DFT results

Task: estimate the r2SCAN+rVV10 result for CoAl(110)/β-gallia-type Al$_2$O$_3$(100).
Answer: interfacial spacing d 2.40 Å

Task: estimate the r2SCAN+rVV10 result for Bi(0001) on B2O3(01−11) (trigonal boria structure).
Answer: interfacial spacing d 3.04 Å

Task: estimate the r2SCAN+rVV10 result for Sn(100)/MgWO$_4$(010).
Answer: interfacial spacing d 2.94 Å

Task: estimate the r2SCAN+rVV10 result for Co(0001)/tetragonal zirconia-type HfO$_2$(101).
Answer: interfacial spacing d 1.61 Å